Simulation summary

We ran DFT (r2SCAN) on the Te 3d XPS peak of tetradymite-type Bi2SeTe2 in R-3m (reference: NiTe2, in space group 164) and found that its VBM-referenced binding energy (BE) is 572.10 eV, its binding energy shift ΔE_B is -0.52 eV, its initial-state contribution to the binding energy shift is -0.92 eV and its final-state relaxation component of ΔBE is 0.40 eV.

When the Si 2p3/2 core level of Ba2MgSi2O7 in P-421m is calculated with hybrid DFT (HSE06), the VBM-referenced binding energy (BE) is 98.08 eV.

We ran DFT (r2SCAN) on the Ga 2p core level of Ga8SbAs7 in F-43m (reference: gallium, in space group 64) and found that its VBM-referenced binding energy (BE) is 1116.76 eV, its binding energy shift ΔE_B is 0.36 eV, its initial-state contribution to the binding energy shift is -0.19 eV and its final-state relaxation component of ΔBE is 0.55 eV.

When the Ge 3d XPS peak of orthorhombic Bi2GeO5 in Cmc2_1 (reference: germanium, in space group 227) is calculated with DFT (r2SCAN), the VBM-referenced binding energy (BE) is 28.94 eV, the binding energy shift ΔE_B is -0.42 eV, the initial-state contribution to the binding energy shift is -1.31 eV and the final-state relaxation component of ΔBE is 0.89 eV.

We ran DFT (r2SCAN) on the O 1s XPS peak of triclinic AlO4V in P-1 (reference: IrO2, in space group 136) and found that its VBM-referenced binding energy (BE) is 528.33 eV, its binding energy shift ΔE_B is -1.67 eV, its initial-state contribution to the binding energy shift is -3.36 eV and its final-state relaxation component of ΔBE is 1.69 eV.

When the Cu 2p3/2 XPS peak of sulvanite-type Cu3S4Ta is calculated with hybrid DFT (HSE06), the VBM-referenced binding energy (BE) is 929.70 eV.

We ran DFT (r2SCAN) on the Cd 3d XPS peak of cubic ordered Cd0.75Zn0.25Se in P-43m (reference: cadmium, in space group 194) and found that its VBM-referenced binding energy (BE) is 404.25 eV, its binding energy shift ΔE_B is -0.95 eV, its initial-state contribution to the binding energy shift is -1.94 eV and its final-state relaxation component of ΔBE is 1.00 eV.

When the Ca 2p3/2 XPS peak of monoclinic CaO4V2 in P2_1/c is calculated with r2SCAN+U, the VBM-referenced binding energy (BE) is 347.42 eV.

We ran DFT (r2SCAN) on the O 1s XPS peak of triclinic BaMn2O14P4 in P-1 (reference: IrO2, in space group 136) and found that its VBM-referenced binding energy (BE) is 530.39 eV, its binding energy shift ΔE_B is 0.39 eV, its initial-state contribution to the binding energy shift is -2.09 eV and its final-state relaxation component of ΔBE is 2.48 eV.

We ran DFT (r2SCAN) on the W 4f XPS peak of rhombohedral Ba2O6SrW in R-3 (reference: tungsten, in space group 229) and found that its VBM-referenced binding energy (BE) is 32.93 eV, its binding energy shift ΔE_B is 1.53 eV, its initial-state contribution to the binding energy shift is -0.04 eV and its final-state relaxation component of ΔBE is 1.57 eV.

We ran DFT (r2SCAN) on the Te 3d XPS peak of tetragonal La2O2Te in I4/mmm (reference: NiTe2, in space group 164) and found that its VBM-referenced binding energy (BE) is 571.48 eV, its binding energy shift ΔE_B is -1.14 eV, its initial-state contribution to the binding energy shift is -2.30 eV and its final-state relaxation component of ΔBE is 1.16 eV.

When the In 3d core level of InNbO4 in P2/c (reference: indium, in space group 139) is calculated with DFT (r2SCAN), the VBM-referenced binding energy (BE) is 442.35 eV, the binding energy shift ΔE_B is -1.55 eV, the initial-state contribution to the binding energy shift is -3.15 eV and the final-state relaxation component of ΔBE is 1.60 eV.

When the O 1s core level of Sr3ScRhO6 in R-3c is calculated with hybrid DFT (HSE06), the VBM-referenced binding energy (BE) is 527.41 eV.

We ran r2SCAN+U on the V 2p3/2 XPS peak of monoclinic O2V in P2_1/c and found that its VBM-referenced binding energy (BE) is 515.75 eV.

When the Tl 4f XPS peak of triclinic CaCl8Co2Tl in P-1 (reference: thallium, in space group 194) is calculated with DFT (r2SCAN), the VBM-referenced binding energy (BE) is 117.38 eV, the binding energy shift ΔE_B is -0.42 eV, the initial-state contribution to the binding energy shift is -1.86 eV and the final-state relaxation component of ΔBE is 1.43 eV.

When the Ti 2p XPS peak of n = 2 Ruddlesden–Popper O7Sr3Ti2 (reference: titanium, in space group 194) is calculated with DFT (r2SCAN), the VBM-referenced binding energy (BE) is 455.31 eV, the binding energy shift ΔE_B is 1.51 eV, the initial-state contribution to the binding energy shift is -0.33 eV and the final-state relaxation component of ΔBE is 1.84 eV.